First-principles data

Task: estimate the vdW-DF-cx result for a neutral Ru vacancy in Ru3RhAl4 (Im-3m) (32-atom cell).
Answer: electronic DOS in a window of about ±0.4 eV centered on the Fermi energy 0.607 states/eV per atom